First-principles data

With DFT-PBEsol, we obtain for Ag5Cu3 in P4/mmm (+1.5% uniaxial strain along [110]) an electronic DOS in a window of about ±0.2 eV centered on the Fermi energy of 0.279 states/eV per atom, a total energy per atom referenced to zero strain of 0.665 meV/atom and a σ (uniaxial, tension positive) of 0.855 GPa.